First-principles data

Task: estimate the ωB97X-D3(BJ) result for gaseous FCN⁺ (doublet, cation of: cyanogen fluoride).
Answer: Hirshfeld atomic charge of F 0.25 e, Hirshfeld atomic charge of C 0.55 e, Hirshfeld atomic charge of N 0.20 e, Hirshfeld spin on F 0.10, Hirshfeld spin on C 0.27 and Hirshfeld spin on N 0.63